DFT results

When P_Si (site 1 of 4) in Sn₃Ge₃Si₄ (space group R3m) (x_P = 25%) is calculated with DFT-PBEsol (remark: doubtful), the density of states within about 0.4 eV of the Fermi level is 0.275 states/eV per atom. We ran optB86b-vdW on W₃TaS₆Te₂ (space group P3m1) (remark: doubtful) and found that its density of states within about 0.4 eV of the Fermi level is 0.242 states/eV per atom. We ran rev-vdW-DF2 on hexagonal nickel monotelluride ((0001) biaxial strain, ε∥ = +0.5%) and found that its density of states within about 0.4 eV of the Fermi level is 0.616 states/eV per atom. When CuAuTi₂ (space group P4mm) is calculated with DFT-PBE, the density of states within about 0.4 eV of the Fermi level is 0.614 states/eV per atom. We ran DFT-PBE on a neutral As vacancy in Mo6InAs (space group Pm-3) (32-atom cell) and found that its density of states within about 0.4 eV of the Fermi level is 0.563 states/eV per atom. We ran vdW-DF on B_C (site 2 of 3) in VZr₄C₅ (space group R3̄m) (x_B = 6.67%) and found that its density of states within about 0.4 eV of the Fermi level is 0.320 states/eV per atom. We ran DFT-r2SCAN on AuCa₃ (space group Pnma) and found that its density of states within about 0.4 eV of the Fermi level is 0.810 states/eV per atom. When MoWNb₂S₈ (space group Pmm2) is calculated with r²SCAN+D3(BJ), the density of states within about 0.4 eV of the Fermi level is 0.398 states/eV per atom.